Calculated properties

- reaction Rh(acac)(cod)* + O* → Rh(acac)* + cyclo[CH(O)CH2CH2CHCHCH2CH2CH]* on Rh(211), acac: acetylacetonate, cod: 1,5-cyclooctadiene: rev-vdW-DF2 (remark: the saddle is only one stage's, and another may be higher; a much lower path may exist; DFT didn't follow the whole path) stretched Rh-C bond length in the TS geometry (bond breaking) 2.08 angstrom, forming C-O bond distance at the TS 2.02 angstrom, magnitude of the imaginary frequency at the transition state in the rigid-slab approximation 353 cm-1, net Bader charge of the adsorbate at the transition state -1.04 e, ΔZPE‡ (forward) -0.18 eV